Simulation summary

According to r2SCAN, Ba8NiPdAu2 (P2/m) has an E_f of -0.4 eV/atom.
According to r2SCAN, YCo2Zn4 (#139) (remark: metallic, and in good metals electrons carry most of the heat) has a ratio of bulk to shear moduli (K/G) of 1.87, a speed of longitudinal sound waves of 5.04 km s⁻¹, a vt of 2.82 km s⁻¹, an average speed of sound of 3.14 km s⁻¹, a ΘD of 382 K and a glass limit of κ_lat of 0.99 W/m-K.
At the r2SCAN level, Pb2OClF (#67) shows a modulus of rigidity (G) of 15.7 GPa, a Young's modulus E of 41.6 GPa, a transverse contraction ratio of 0.32, a theoretical density of 7.65 g/cm3, a B of 38.2 GPa and a universal elastic anisotropy (AU) of 1.2.
At the r2SCAN level, BaZnTi2O6 (C2/c) shows a m* of holes at 6° from the normal to (100) of 1.6 m_0, a hole mass along the b-axis of 2.5 m_0 and a hole mass 6° off the c-axis of 8.6 m_0.
According to HSE06, FrNiI3 (#194) has a computed bandgap energy of 2.6 eV.
According to r2SCAN + spin-orbit coupling, C4H10Cl2N6O4Zn (#14) has a SOC-induced valence-band spin splitting of 0.00 meV, a k-linear spin-splitting coefficient of the valence band of 0.00 eV Å, a CB spin splitting of 0.00 meV and a SOC-induced spin-splitting parameter α (conduction band) of 0.00 eV Å.
At the r2SCAN level, Cs2RbCaF6 (#225) shows a dNN(Ca–F) of 2.20 Å, a dNN(Rb–F) of 2.59 Å and a dNN(Cs–F) of 3.40 Å.
According to r2SCAN shifted to the HSE06 gap, CaHf(PO4)2 (C2/m) has a photon energy at which the direct absorption coefficient reaches 1 μm⁻¹ of 6.43 eV, a computed blueshift of the absorption onset from the bandgap of 0.21 eV, a photon energy at which the direct absorption coefficient reaches 10 μm⁻¹ of 7.25 eV, an α_dir(589 nm) of 0.00 per μm and an ideal solar conversion efficiency of a 0.5 micron thick PV cell without phonon-assisted absorption of 0.0 %.
According to r2SCAN+rVV10, C17H12N2O (#2) has a N 2p PDOS per atom integrated over occupied states of 3.5 and a nitrogen 2p band centre (filled states only, valence band top at zero) of -3.58 eV.
At the r2SCAN level, Ce2ReN3 (#71) shows a volume per atom of 14 Å³ per atom.
According to r2SCAN+rVV10, C18H16MnN5O4 (#2) has a Mn-site Vzz of -2.18 ×10²¹ V/m², an asymmetry parameter η of the Mn EFG tensor of 0.93, an unsigned quadrupole coupling constant (QCC) of Mn of 17.4 MHz and a frequency of the uppermost Mn NQR line of 4.66 MHz.
At the r2SCAN level, Ti3Nb (#59) shows a D(EF) of 1.14 per eV per atom.
At the HSE06 level, RhRuO4 (#65) shows a computed bandgap energy of 0.0 eV.
At the r2SCAN level, KHgCdF6 (#149) shows a dNN(Hg–F) of 2.19 Å, a dNN(Cd–F) of 2.22 Å and a dNN(K–F) of 2.67 Å.
According to r2SCAN, CuHg2GaS4 (#82) has an electron band mass of 0.06 m_0.
At the r2SCAN level, Sr2NiSn8 (#123) shows a reflectance at a wavelength of 450 nm of 72 %, a reflectance at a wavelength of 550 nm of 76 %, a reflectance at a wavelength of 633 nm of 76 % and a reflectance at a wavelength of 650 nm of 76 %.